Simulation summary

Compound, Space group, System, Functional, Remark, Result
NdSmO3, #36, compare: mixture, LDA, 4f levels left out, DFT-LDA atomic volume 14.73 Å^3/atom; energy of formation ΔEf (DFT-LDA) -3.663 eV per atom
Sr2AsF, #63, -, r2SCAN, -, D_calc 3.87 g/cc; energy above the convex hull of competing phases 97 meV per atom; E_coh 4.17 eV per atom